First-principles data

Calculations on RbGaF3 (space group P-1, no. 2) with HISS+SOC yield a calculated E_g (direct) of 7.178 eV.

Calculations on KLi2SbSe4 (space group I-42m, no. 121) with GW (G0W0@r2SCAN) yield a calculated E_g (direct) of 3.029 eV.

Calculations on a (010) slab of MgBe2S3 (space group Cc, no. 9) (5.5 Å film) with GW (G0W0@PBEsol) yield a calculated E_g (direct) of 5.081 eV.

Calculations on Ca6Sn2O (space group Fm-3m, no. 225) with TASK yield a calculated E_g (direct) of 1.127 eV.

Calculations on a sheet of TeSe2 (space group C2) (5 layers) with r2SCAN+D3(BJ)+SOC yield a calculated E_g (direct) of 1.108 eV.

With PBEsol+U, we obtain for NbVO5 (space group P21/m, no. 11) a calculated E_g (direct) of 2.525 eV.

With HSE12, we obtain for a (100) slab of Cu2InAlSe4 (space group I-42m, no. 121) (8.5 Å film) a calculated E_g (direct) of 1.444 eV.

Calculations on HfPt4S2Se8 (space group Cm, no. 8) with HSE06+D3(BJ) yield a calculated E_g (direct) of 0.652 eV.